Simulation summary

Crystal, Space group, System, Functional, Remark, Theoretical band gap [eV]
scandium gallium aluminum nitride ScGaAl2N4, P2/m, constrained to the ScInAl2N4 lattice, DFT (PBEsol), -, 1.04
Ag2ZnSnS4, I-42m, -, hybrid DFT (HSE06), -, 1.40
Cs2PbCl2At2, I4/mmm, at p = 1.5 GPa, rev-vdW-DF2, -, 2.19
Ga4Al3N5As2, Cm, -, hybrid DFT (HSE06), -, 0.00
Al3P2Sb, P3m1, -, hybrid DFT (HSE06), -, 0.87
SrPbSO6, P312, -, SCAN0, -, 4.00
GaAl3PSb3, Cm, -, HSE12s, -, 1.13
gallium aluminum antimonide Ga3AlSb4, Amm2, -, hybrid DFT (HSE06), -, 0.88
Rb2LiAsF6, Fm-3m, -, GW (G₀W₀@PBE), -, 7.35
In2GaAlSbAs3, P1, -, r²SCAN+SOC, -, 0.50
MgPtPd2, P4/mmm, -, hybrid DFT (HSE06), -, 0.00
In3Ga2Sb3Te3, Pmm2, -, optB88-vdW, -, 0.00
Hg2SeS, P1, -, HSE06+D3(BJ), -, 1.93
calcium palladium hydride CaPdH4, Immm, -, hybrid DFT (HSE06), -, 1.51
BaHgAsH, P4/nmm, -0.5% biaxial strain in the (001) plane, hybrid DFT (HSE06), doubtful: it relaxed to a cell whose proportions differ from the given one's by over 8%, 0.00
Zr2As, I4/mmm, -2% uniaxial strain along [001], LAK, -, 0.00